| Formula | Case | Functional | Remark | Ground-state QTAIM charge of Ru [e] | Ru Bader charge (core-hole state, incl. hole charge) [e] |
|---|---|---|---|---|---|
| Ru(0001)-p(2×2)-O (θ = 1/4, hcp sites) | surface Ru atom (bonded to H, O and 9 Ru, and to O of the adsorbate; 1.1 Å below the adsorbate-free surface's top heavy atom) beside the adsorbed product of the step MeOH → OMe* + H* (MeOH dissociates at a bond to H), adsorbate coverage of 0.99 per nm² | r2SCAN on r2SCAN+rVV10 geometries | the product may have lower forms | 0.44 | 0.10 |